First-principles data

When the reaction AlMe2(OiPr) → C5H12AlO* + H* (by C-H scission; AlMe2(OiPr) = isopropoxodimethylaluminium) on clean Mo(110) surface (A = 1.12 nm² per cell) is calculated with r²SCAN+rVV10 (remark: not checked against measurements; other bonds change too), the final-state energy with products adsorbed, relative to reactants at infinite separation is -3.83 eV.
When CCCC_ad → 2 C2_ad on Ru(0001) is calculated with RPBE//rev-vdW-DF2 (remark: not checked against measurements), the ΔE of reaction with adsorbates at infinite separation is -0.20 eV.
When the reaction O-H* + AlMe2(OiPr) → O-AlMe2* + iPrOH (AlMe2(OiPr) = isopropoxodimethylaluminium) at a full inhibitor layer of bis(dimethylamino)dimethylsilane (bound by SiMe2(NMe2)2 + H* → SiC4H12N* + C2H7N; 2.1 per nm²) on a-SiO2 (4.1 OH/nm²) (A = 1.45 nm² per cell) is calculated with r²SCAN+rVV10 (remark: not checked against measurements; one patch of a glass that a learned potential made; the slab has a lower form), the final-state energy with products adsorbed, relative to reactants at infinite separation is -1.33 eV and the reaction energy to the fully separated products, referenced to the separated reactants is -0.32 eV.